First-principles data

formula; space group; theory; smallest centre-to-centre separation of a waveguide pair at λ = 532 nm [nm]
La3BiO6; R-3; MPB, on r2SCAN with the gap of HSE06; 824
CaGa2GeN4; I-42m; MPB, on r2SCAN with the gap of HSE06; 684